Computed values

Task: estimate the PET-MAD, by classical dynamics result for Hf2CoAl8 (P4/mmm) (temperature: 1600).
Answer: mean α_L (300–1600 K) from uMLIP molecular dynamics 13.9 ×10⁻⁶ K⁻¹